Computed values

Tl2MnBr6 (Fm-3m)
functional: DFT-PBEsol
spin-orbit-induced magnetic anisotropy energy (positive for an easy axis): 0.000 meV atom⁻¹
magnetocrystalline anisotropy energy per unit volume (positive values favor an easy axis): 0.000 MJ/m³
element-resolved orbital moment for the most magnetic element: 0.055 Bohr magnetons
polycrystalline Poisson's ratio ν (Hill average): 0.317
polycrystalline longitudinal sound velocity: 2.296 km/s
transverse sound velocity v$_t$ of the polycrystalline aggregate: 1.189 km/s

FePt$_2$ (I4/mmm, #139)
functional: DFT-PBEsol
remark: doubtful
spin-orbit-induced magnetic anisotropy energy (positive for an easy axis): 1.077 meV atom⁻¹
magnetocrystalline anisotropy energy per unit volume (positive values favor an easy axis): 12.37 MJ/m³

CrAl$_3$ (0001) (P6$_3$/mmc, #194), film thickness 9.1 Å
functional: DFT (LDA)
remark: doubtful
spin-orbit-induced magnetic anisotropy energy (positive for an easy axis): 0.019 meV atom⁻¹
areal magnetocrystalline anisotropy energy density of the film (easy axis positive): 0.195 mJ/m²
element-resolved orbital moment for the most magnetic element: 0.001 Bohr magnetons

MnWPtNi (Pmmm, #47)
functional: DFT-PBEsol
remark: doubtful
spin-orbit-induced magnetic anisotropy energy (positive for an easy axis): 0.205 meV atom⁻¹
magnetocrystalline anisotropy energy per unit volume (positive values favor an easy axis): 2.546 MJ/m³